Task: estimate the BEEF-vdW on rev-vdW-DF2 geometries result for an ordered monolayer of the phosphonic acid C11H25O3P (R-PO(OH)2 → RPO3H* + H*, R = undecyl, H* on a surface anion) on clean (0001) facet of α-phase Al₂O₃ (2.56 molecules/nm², 1 per cell) (remark: not checked against measurements; protons moved, so the layer isn't quite the equation's product; includes a rearrangement of the surface).
Answer: ΔE_rxn per molecule (vs uncoated surface + gas, negative if favourable) -4.59 eV

Task: estimate the r2SCAN+rVV10 on rev-vdW-DF2 geometries result for an ordered monolayer of the phosphonic acid C8H19O3P (R-PO(OH)2 → RPO3H* + ½ H2, R = octyl) on pristine Cu(100) (4.51 molecules/nm², 2 per cell) (remark: not checked against measurements).
Answer: ΔE_rxn per molecule (vs uncoated surface + gas, negative if favourable) -2.67 eV and work function of the bare surface 4.65 eV

Q: What does rev-vdW-DF2 give for an ordered monolayer of the phosphonic acid C11H25O3P (R-PO(OH)2 → RPO3H* + H*, R = undecyl, H* on a surface anion) on bare monoclinic HfO2(001) (3.79 molecules per nm², 1 per cell) (remark: not checked against measurements; includes a rearrangement of the surface)?
A: The ΔE_rxn per molecule (vs uncoated surface + gas, negative if favourable) is -4.26 eV and the ΔE_rxn per unit area (vs uncoated surface + gas, negative if exothermic) is -16.1 eV/nm².

Task: estimate the rev-vdW-DF2 result for an ordered monolayer of the phosphonic acid C4H11O3P (R-PO(OH)2 → RPO3H* + H*, R = butyl, H* on a surface anion) on bare (111)-oriented Cu₂O surface (3.23 molecules/nm², 1 per cell) (remark: not checked against measurements; a non-stoichiometric surface may be more stable; includes a rearrangement of the surface).
Answer: ΔE_rxn per molecule (vs uncoated surface + gas, negative if favourable) -2.44 eV and ΔE_rxn per unit area (vs uncoated surface + gas, negative if exothermic) -7.9 eV/nm²

Task: estimate the rev-vdW-DF2 result for an ordered monolayer of the alkyne C8H6 (R-C≡CH → RCC* + ½ H2, R = phenyl) on pristine W(110) (4.72 molecules/nm², 2 per cell) (remark: not checked against measurements).
Answer: ΔE_rxn per molecule (vs uncoated surface + gas, negative if favourable) -3.96 eV, ΔE_rxn per unit area (vs uncoated surface + gas, negative if exothermic) -18.7 eV/nm² and work function of the bare surface 5.06 eV

Q: What does rev-vdW-DF2 give for an ordered monolayer of the amine C4H11N (R-NH2 → RNH2*, R = butyl) on pristine anatase TiO₂(101) (2.58 molecules/nm², 1 per cell) (remark: not checked against measurements)?
A: The ΔE_rxn per molecule (vs uncoated surface + gas, negative if favourable) is -1.49 eV and the ΔE_rxn per unit area (vs uncoated surface + gas, negative if exothermic) is -3.9 eV/nm².

Q: What does optB88-vdW on rev-vdW-DF2 geometries give for an ordered monolayer of the phosphonic acid C4H11O3P (R-PO(OH)2 → RPO3* + H2, R = butyl) on bare (100)-oriented TiN surface (4.48 molecules/nm², 2 per cell) (remark: not checked against measurements)?
A: The ΔE_rxn per molecule (vs uncoated surface + gas, negative if favourable) is -3.25 eV.

Task: estimate the r2SCAN+rVV10 on rev-vdW-DF2 geometries result for an ordered monolayer of the thiol C11H22S (R-SH → RS* + ½ H2, R = undec-10-enyl) on pristine Ru(0001) (3.97 molecules/nm², 1 per cell) (remark: not checked against measurements).
Answer: ΔE_rxn per molecule (vs uncoated surface + gas, negative if favourable) -3.22 eV and work function of the bare surface 5.17 eV